formula; system; functional; remark; core-level F 1s binding-energy shift (relative to F bonded to Ti in gaseous TiF4) [eV]
hydroxylated monoclinic HfO2(-111), with 2.3 terminal OH and 2.3 bridging OH per nm²; "F atom (bonded to Ti; accepting an H bond from O; one of 2 alike) of intact adsorbed TiF4, coverage 0.76 per nm²"; HSE06 ΔSCF on r2SCAN+rVV10 geometries; not checked against measurements; -3.06